First-principles data

We ran hybrid DFT (HSE06) on calcium hexafluoroplumbate in Fm-3m, cubic (under 8 GPa pressure) and found that its calculated energy gap is 6.55 eV.
We ran DFT (r2SCAN) on KRb2Ag3Sb2 in R-3m and found that its calculated energy gap is 1.57 eV.
We ran DFT (r2SCAN) on Ge₅SSe₃Te in R3m, rhombohedral and found that its calculated energy gap is 0.35 eV.
We ran mBEEF on Ta₂InAl in I-4m2, tetragonal and found that its calculated energy gap is 0.00 eV.
We ran HSE03 on TiSn₃S₃Se₅ in P3m1, trigonal and found that its calculated energy gap is 0.85 eV.
When Hg3Te2I2 in I213 is calculated with vdW-DF-cx, the calculated energy gap is 1.29 eV. Experiment gives Hg3Te2I2 (C2/c) a band gap of 1.93 eV.
When SrPtTe in I4₁md, tetragonal is calculated with DFT (r2SCAN), the calculated energy gap is 0.00 eV.
We ran rVV10 on Zr₂SnS₂Se₄ in P3m1, trigonal and found that its calculated energy gap is 0.22 eV.
We ran TM on YPtAu₂ in P4/mmm, tetragonal and found that its calculated energy gap is 0.00 eV.
When TiAu₅ in P-62m, hexagonal (at the lattice parameters of ScAu₅) is calculated with HISS, the calculated energy gap is 0.00 eV.
When MgLa₂SiO₆ in I4/m, tetragonal is calculated with WC, the calculated energy gap is 3.42 eV.
We ran DFT (r2SCAN) on Ti₃Ir₂NiInAl₂ in Amm2, orthorhombic and found that its calculated energy gap is 0.00 eV.
When zinc-blende CdS in F-43m (-0.5% uniaxial strain along [001]) is calculated with hybrid DFT (HSE06), the calculated energy gap is 1.89 eV. In the lab, unstrained CdS (sphalerite, F-43m) shows a band gap of 2.42 eV (298 K).
When Pb₂Hg₂ZnS₅ in I-4m2, tetragonal (at the lattice parameters of Cd₂Hg₂ZnS₅) is calculated with hybrid DFT (HSE06), the calculated energy gap is 1.22 eV.
When InSi₃C₃N in Pm, monoclinic is calculated with hybrid DFT (HSE06), the calculated energy gap is 3.17 eV.
We ran HISS on PtRhCu2 in Cmmm (on the lattice of PtAgCu2) and found that its calculated energy gap is 0.00 eV.